[DFT-PBEsol] GaAlBAs3 (C2221): energy of formation = -0.17 eV/atom